First-principles data

We ran PBEsol on HSE06 geometries on a C dopant on an O site in wurtzite zinc oxide (space group P6_3mc, #186) (charge +1, spin 3/2, about C3v symmetry, nucleus: Zn with 4 O at 1.96 to 1.99 Å, 3.81 Å from the atom with the most spin, mean of 6 alike) (remark: this charge is never the stable one; the sign means little, as η is near 1) and found that its quadrupole coupling eQVzz/h of ⁶⁷Zn is 3.75 MHz.